DFT results

Calculations on Sn3Cd3Hg2Rh8 (Pm-3m) with r²SCAN yield a calculated energy band gap of 0.0 eV.

With DD-r2SCANH with spin-orbit coupling, we obtain for elpasolite BiNaCs2F6 (Fm-3m) a calculated energy band gap of 7.6 eV.

With GGA-PBEsol, we obtain for V2Ni2BaO8 (R-3) a calculated energy band gap of 1.0 eV.

Calculations on Li2SiF6 (P21212) with HSE06 yield a calculated energy band gap of 10.9 eV.

With HSE06, we obtain for NbKSe3 (Pna21) a calculated energy band gap of 0.1 eV.

Calculations on AgPS (Pnma) with r2SCANh yield a calculated energy band gap of 0.9 eV.

With r²SCAN, we obtain for ReCuO4 (P-1) (ISPIN = 1) a calculated energy band gap of 1.8 eV.

Calculations on BeCsSbF6 (P21) with r²SCAN yield a calculated energy band gap of 5.9 eV.

With HSE06, we obtain for KCuThSe3 (Cmcm) a calculated energy band gap of 2.5 eV.

Calculations on RbP2N3Se (P21) with r2SCAN+rVV10 yield a calculated energy band gap of 3.7 eV.

Calculations on PdV6 (Cmmm) with GGA-PBE yield a calculated energy band gap of 0.0 eV.

With HSE06, we obtain for ScHgKTe3 (R3m) a calculated energy band gap of 1.3 eV.

With GW (G₀W₀@HSE06), we obtain for SnTl4Te3 (R-3m) (start: HSE06) a calculated energy band gap of 0.4 eV.

Calculations on Sr2KCl5 (I4/mcm) with HSE06 yield a calculated energy band gap of 6.7 eV.

Calculations on ZnCo4Si3 (R3) with r²SCAN yield a calculated energy band gap of 0.0 eV.

Calculations on LiHgMoO4 (P-1) with HSE06 yield a calculated energy band gap of 3.7 eV.

Calculations on Cu2Ca2Li3As3 (P63/mmc) with HSE06 yield a calculated energy band gap of 0.5 eV.

Calculations on Ra2AgReO6 (Fm-3m) with DD-r2SCANH with spin-orbit coupling yield a calculated energy band gap of 2.8 eV.

Calculations on CuAgBr4 (P-1) with r2SCAN+rVV10 yield a calculated energy band gap of 0.0 eV.

With r²SCAN, we obtain for Au2ZnNa2Te3 (P63mc) a calculated energy band gap of 0.0 eV.

Calculations on K2BaAg2C4N4 (I-4m2) with HSE06 yield a calculated energy band gap of 0.6 eV.

Calculations on Si2O3ClF (P3) (start: r²SCAN) with GW (G₀W₀@r2SCAN) yield a calculated energy band gap of 10.0 eV.

With HSE06, we obtain for Sc2ZnSeS3 (R-3m) a calculated energy band gap of 1.3 eV.

With HSE06, we obtain for Mo3SeI4 (C2/m) a calculated energy band gap of 2.0 eV.